DFT results

Task: estimate the one-shot HSE06 on r2SCAN+rVV10 orbitals and geometries result for a free-standing (111) slab of polar orthorhombic (Pca21) ZrO$_{2}$ with 5 cation layers (polar axis c, at +3% biaxial strain, bare) (remark: not checked against measurements).
Answer: bulk energy change from the unstrained monoclinic (P21/c) phase to the parent crystal at the slab's strain 122.0 meV per cation

Task: estimate the r2SCAN+rVV10 result for a free-standing (011) film of 8 cation layers cut from polar orthorhombic (Pca21) Hf0.5Zr0.5O2 (polar axis c, Hf and Zr in alternate planes, at -1.5% biaxial strain, bare, faces named by its polarization as cut) (remark: not checked against measurements).
Answer: bulk energy change from the unstrained monoclinic (P21/c) phase to the parent crystal at the slab's strain 57.4 meV per cation

Q: What does PBEsol on r2SCAN+rVV10 geometries give for a free-standing (011) slab of polar orthorhombic (Pca21) HfO$_{2}$ with 8 cation layers (polar axis c, at +1.5% biaxial strain, bare) (remark: not checked against measurements)?
A: The bulk energy change from the unstrained monoclinic (P21/c) phase to the parent crystal at the slab's strain is 76.9 meV per cation.